Simulation summary

ordered Ba₀.₅Ca₀.₅ReH₉ [P-3m1] by r2SCAN (remark: doubtful: it includes the strain energy of another functional's geometry) -> energy of mixing from CaReH9 and BaReH9 in the P63/mmc structure 3.818 meV/atom